With rev-vdW-DF2, we obtain for Ta(CH3)2Cl2 adsorbed on N-terminated ε-TaN(10-11) (remark: some starts fell apart, so it may be short-lived) a minimum adsorbate–surface Ta–N distance of 1.97 Å, a shortest adsorbate-surface Ta-Ta bond length of 2.90 Å, a minimum adsorbate–surface C–Ta distance of 2.56 Å, a minimum adsorbate–surface H–Ta distance of 2.19 Å, a minimum adsorbate–surface Cl–Ta distance of 2.47 Å and a d_max(Ta-C) within the adsorbate of 2.24 Å.